1. hexagonal Ga2Rb2SiGe (P-6m2), +2% (0001) biaxial strain: DFT (LDA) (remark: without LO-TO splitting) highest optical phonon frequency at Γ 327 cm⁻¹
2. trigonal Ge2SSe2Te (P3m1): DFT (LDA) V/N 22 Å³ per atom
3. monoclinic BiBa2SbO2Te3 (Cm): DD-RSH-CAM calculated bandgap 1.4 eV
4. tetragonal GeO2 (I-42d): SCAN+rVV10 calculated bandgap 4.3 eV [measured: GeO2 (amorphous): optical gap = 5.63 eV]
5. monoclinic LaBrI2 (P2_1/m): DFT-PBEsol hole effective mass m_h* harmonically averaged over directions 0.643 m₀, Voigt–Reuss–Hill shear modulus 14.38 GPa, isotropic Young's modulus in the Voigt–Reuss–Hill (VRH) scheme 36.66 GPa, Poisson's ratio (Voigt–Reuss–Hill average) 0.275, polycrystalline P-wave velocity 2.876 km s⁻¹
6. rhombohedral Cs2FCl (R-3m): DFT (LDA) V/N 30 Å³ per atom
7. tetragonal Al4GaN5 (I4/m): WC (remark: doubtful: it includes the strain energy of another functional's geometry) enthalpy of formation -1.3 eV atom⁻¹
8. monoclinic Pt3PdSr4As4 (C2): DFT-r2SCAN V/N 23 Å³ per atom
9. tetragonal ZnCdSe2 (I-42d): SCAN+rVV10 enthalpy of formation -0.7 eV atom⁻¹
10. triclinic AlGaZnSeS2Te (P1): PET-OMat-S+D3(BJ) (machine-learned potential) Voigt–Reuss–Hill shear modulus 26.80 GPa, isotropic Young's modulus in the Voigt–Reuss–Hill (VRH) scheme 66.93 GPa, Poisson's ratio (Voigt–Reuss–Hill average) 0.249, polycrystalline P-wave velocity 4.297 km s⁻¹, v_t (polycrystal) 2.485 km s⁻¹, Debye temperature derived from elastic moduli 286.1 K
11. trigonal MoCrSi4C6 (P3m1): DFT-HSE06 V/N 11 Å³ per atom
12. trigonal Sn2Zr4CN (P-3m1): OFR2 V/N 17 Å³ per atom
13. In2Al2Sb3As (R3m): MACE-MPA-0 (machine-learned potential) lowest ω_opt(Γ) (< 0 if imaginary) 31.39 cm⁻¹
14. tetragonal Ag2YLa (P4/mmm): r²SCAN+SOC near-Fermi-level density of states (DOS, window half-width ≈ 0.2 eV) 0.779 states/eV per atom, mean Fermi velocity ⟨v_F⟩ 4.447 10⁵ m/s
15. Cu2Si (Fm-3m): DFT-HSE06 calculated bandgap 0.0 eV
16. WC-type MoN (P-6m2): DFT-HSE06 near-Fermi-level density of states (DOS, window half-width ≈ 0.4 eV) 0.454 states/eV per atom
17. orthorhombic Ga2CaSe4 (Cccm): DFT-r2SCAN calculated bandgap 2.1 eV
18. MgZnGeSeS3 (P1): DFT-r2SCAN static ε_r 8
19. chalcopyrite InCuS2, +3% (001) biaxial strain: DFT-HSE06 calculated bandgap 1.2 eV [measured: unstrained InCuS2 (chalcopyrite, I-42d): band gap = 1.53 eV (300 K)]
20. tetragonal Al3PtLa (I4mm), in the unit cell of SrPtAl3: sX-LDA near-Fermi-level density of states (DOS, window half-width ≈ 0.2 eV) 0.412 states/eV per atom
21. tetragonal AuNaBa2O4 (P4/mmm): DFT-HSE06 (remark: without LO-TO splitting) highest optical phonon frequency at Γ 623 cm⁻¹
22. ZnInAlTe4 (I-4): DD-RSH-CAM calculated lowest direct band-gap energy E_dir 2.116 eV
23. AgGaTe2 (I-42d), +2.4% shear strain between [100] and [001]: PET-OMAD-S+D3(BJ) (machine-learned potential) strain energy 1.278 meV/atom, σ_shear 0.580 GPa
24. tetragonal Cu2SrTe2 (I4/mmm), uniaxially strained by -1.2% along [100]: BLYP strain energy 0.906 meV/atom, uniaxial stress (+ tensile, − compressive) -0.916 GPa